Simulation summary

HfGeO₄ [P4̄m2] was studied in PW91, where its m_e* equals 0.23 m_0. ordered Ga₀.₂₅Al₀.₇₅N [P4̄m2] ((110)-plane biaxial strain: -2.4%) was studied in DFT-PBEsol, where its m_e* equals 0.37 m_0. Within DFT-r2SCAN, wolframite-type TaScO₄ [P2/c] (+3% [001] uniaxial strain) (remark: doubtful) is found to have a m_e* of 1.94 m_0. Zn6S3SeTe2 [P3m1] was studied in PW91, where its m_e* equals 0.13 m_0. Within DFT-PBEsol, the lutetium tantalum oxide LuTaO₄ [Pmn2₁] is found to have a m_e* of 0.98 m_0. SrLaZnSbO6 [F-43m] was studied in DFT-r2SCAN, where its m_e* equals 0.29 m_0. Within DFT-PBEsol, ordered Ge₀.₅Si₀.₅O₂ [P2₁/c] (+0.5% [010] uniaxial strain) is found to have a m_e* of 0.36 m_0. Within PW91, Cu₃TeS₃Cl [R3m] is found to have a m_e* of 0.37 m_0. ordered YSc₀.₅Ga₀.₅N₂ [R3̄m] was studied in DFT-PBE, where its m_e* equals 0.32 m_0. ZrSiN₂O [Cm] was studied in mBJ, where its m_e* equals 1.87 m_0. Within DFT (LDA), orthorhombic FeS₂ (biaxially strained by +3% in the (001) plane, cell otherwise fixed) is found to have a m_e* of 1.44 m_0. Ga3PAs2 [Pmm2] was studied in GLLB-SC, where its m_e* equals 0.08 m_0. A sheet of CaHCl was studied in DFT-PBEsol, where its m_e* equals 0.59 m_0. TiSi2O6 [C2] was studied in DFT-PBE (remark: doubtful), where its m_e* equals 5.05 m_0. ordered Hf₀.₅Zr₀.₅SnS₄ [C2/m] (+0.5% [010] uniaxial strain) was studied in DFT-r2SCAN, where its m_e* equals 0.25 m_0. Within DFT-PBE, the barium zirconium tin oxide Ba₃ZrSn₂O₉ [P4/mmm] ((001)-plane biaxial strain: +1.2%) is found to have a m_e* of 0.23 m_0. MoSeTe [Pm] ((001)-plane biaxial strain: +0.8%) was studied in vdW-DF-C09, where its m_e* equals 0.87 m_0. CaLiHSiO₄ [P2₁] was studied in PBE+D3(BJ), where its m_e* equals 0.50 m_0. ordered Ga₀.₅Al₀.₅P [P3m1] (+0.8% [0001] uniaxial strain) was studied in DFT-PBE, where its m_e* equals 0.29 m_0. Within DFT (LDA), the scandium bismuth aluminum oxide ScBiAl₂O₆ [P4/mmm] is found to have a m_e* of 0.56 m_0. Within PBE+D3(BJ), the titanium tin sulfide TiSn₂S₆ [P3̄m1] (biaxially strained by +1.6% in the (0001) plane, cell otherwise fixed) (remark: doubtful) is found to have a m_e* of 1.09 m_0. Zn3InScO6 [R3m] (+3% uniaxial strain along [11-20], other dimensions held) was studied in DFT-r2SCAN, where its m_e* equals 0.31 m_0. the tin platinum sulfide SnPtS₄ [C2/m] ((001)-plane biaxial strain: +1.5%) was studied in GLLB-SC, where its m_e* equals 0.44 m_0. Within DFT-PBE, the indium gallium sulfide InGaS₃ [Cm] (in the InGaSe₃ lattice) is found to have a m_e* of 0.23 m_0.